We ran DFT (PBEsol) on Cr4N (chromium nitride) (space group Cmmm, no. 65) and found that its lowest optical phonon at the zone centre (negative if imaginary) is 59.84 cm⁻¹.
When FrNa2AsS4 (space group I-42m, no. 121) (+0.75% (100) biaxial strain) is calculated with r2SCAN meta-GGA, the lowest optical phonon at the zone centre (negative if imaginary) is 42.03 cm⁻¹, the mean electronic relative permittivity is 3.542 and the long-wavelength refractive index (mean over directions) is 1.882.
When ZnAlSbTe (space group R3m, no. 160) is calculated with r2SCAN meta-GGA, the lowest optical phonon at the zone centre (negative if imaginary) is 48.40 cm⁻¹, the mean lattice thermal conductivity at 300 K is 16.11 W/(m K), the lattice thermal conductivity across the c axis at 300 K is 16.38 W/(m K), the lattice thermal conductivity along the c axis at 300 K is 15.55 W/(m K) and the mean lattice thermal conductivity at 300 K with a single isotope of each element is 16.76 W/(m K).
We ran DFT-LDA on LaAlGe (lanthanum aluminum germanide) (space group P-6m2, no. 187) and found that its lowest optical phonon at the zone centre (negative if imaginary) is 38.11 cm⁻¹.
When PbSi3CGe3 (space group Pmm2, no. 25) (+1.2% (100) biaxial strain) is calculated with HSE06 hybrid DFT, the lowest optical phonon at the zone centre (negative if imaginary) is 81.86 cm⁻¹.
We ran DFT (PBEsol) on Sr2ZnAgP2 (strontium zinc silver phosphide) (space group P-6m2, no. 187) and found that its lowest optical phonon at the zone centre (negative if imaginary) is 74.22 cm⁻¹.
We ran DFT (PBEsol) on YAlN2 (space group P3m1) and found that its lowest optical phonon at the zone centre (negative if imaginary) is 169.9 cm⁻¹, its mean electronic relative permittivity is 6.255, its mean lattice thermal conductivity at 300 K is 22.61 W/(m K), its lattice thermal conductivity across the c axis at 300 K is 24.16 W/(m K), its lattice thermal conductivity along the c axis at 300 K is 19.49 W/(m K) and its mean lattice thermal conductivity at 300 K with a single isotope of each element is 22.61 W/(m K).
When PbGe2SSeTe (space group I4mm, no. 107) (at the lattice parameters of Sn2PbSSeTe) is calculated with r2SCAN meta-GGA, the lowest optical phonon at the zone centre (negative if imaginary) is -123.2 cm⁻¹.
When TiCuZnIn (space group F-43m) is calculated with MACE-MPA-0 (machine-learned potential), the lowest optical phonon at the zone centre (negative if imaginary) is 116.0 cm⁻¹.
We ran SevenNet-l3i5 (machine-learned potential) on CdSiTeO6 (space group P312, no. 149) and found that its lowest optical phonon at the zone centre (negative if imaginary) is 116.4 cm⁻¹.
When BaSiO3 (space group Pm-3m, no. 221) (at the lattice parameters of SrSiO3) is calculated with HSE06 hybrid DFT, the lowest optical phonon at the zone centre (negative if imaginary) is 306.3 cm⁻¹.
When Ti3GaC (titanium gallium carbide) (space group Cmcm, no. 63) (-0.8% axial strain in the [001] direction) is calculated with MACE-MPA-0 (machine-learned potential), the lowest optical phonon at the zone centre (negative if imaginary) is 116.4 cm⁻¹.
We ran HSE06 hybrid DFT on FeAl (space group Imma) (at 4 GPa) (remark: doubtful: the cells may differ in a second way, such as a distortion that only some of them made, so their differences needn't come from the stated change) and found that its lowest optical phonon at the zone centre (negative if imaginary) is 126.9 cm⁻¹.
We ran r2SCAN meta-GGA on Mg2Zn2SSe3 (space group P3m1, no. 156) and found that its lowest optical phonon at the zone centre (negative if imaginary) is 40.58 cm⁻¹.
When K2Be2PAs (space group P-6m2, no. 187) is calculated with DFT (PBEsol), the lowest optical phonon at the zone centre (negative if imaginary) is 73.91 cm⁻¹.
When BaAs2 (barium arsenide) (space group C2/c, no. 15) is calculated with DFT (PBEsol) (remark: doubtful), the lowest optical phonon at the zone centre (negative if imaginary) is 26.14 cm⁻¹.
When AlVO4 (aluminum vanadium oxide) (space group P2/c, no. 13) is calculated with r2SCAN meta-GGA, the lowest optical phonon at the zone centre (negative if imaginary) is 127.1 cm⁻¹, the mean electronic relative permittivity is 6.269 and the long-wavelength refractive index (mean over directions) is 2.504.
We ran optB88-vdW on fluorite-type PtSn2 (+1.2% (110) biaxial strain) and found that its lowest optical phonon at the zone centre (negative if imaginary) is 103.8 cm⁻¹.
When thiogallate-type CdAl2Se4 (at the lattice parameters of MgAl2Se4) is calculated with DFT (PBEsol), the lowest optical phonon at the zone centre (negative if imaginary) is 64.67 cm⁻¹, the mean electronic relative permittivity is 6.529, the long-wavelength refractive index (mean over directions) is 2.555 and the birefringence (extraordinary less ordinary index) is -0.026.
When LuZrTi2P2 (lutetium zirconium titanium phosphide) (space group I4mm, no. 107) (+0.75% (001) biaxial strain) is calculated with DFT (PBEsol), the lowest optical phonon at the zone centre (negative if imaginary) is 125.6 cm⁻¹.
We ran DFT (PBEsol) on HfTi3Sn2C6 (hafnium titanium tin carbide) (space group P3m1, no. 156) and found that its lowest optical phonon at the zone centre (negative if imaginary) is 47.10 cm⁻¹.
When CuCd2AlS4 (copper cadmium aluminum sulfide) (space group I-4, no. 82) is calculated with DFT (PBEsol), the lowest optical phonon at the zone centre (negative if imaginary) is 60.90 cm⁻¹.
When intermetallic PtRh4Ti5 (space group P4/mmm, no. 123) is calculated with r2SCAN meta-GGA, the lowest optical phonon at the zone centre (negative if imaginary) is 49.34 cm⁻¹.
When epsilon-Ti2N (space group P42/mnm, no. 136) (ε = +1.5% along [110], all other strain components zero) is calculated with PET-OMat-S (machine-learned potential), the lowest optical phonon at the zone centre (negative if imaginary) is -167.6 cm⁻¹.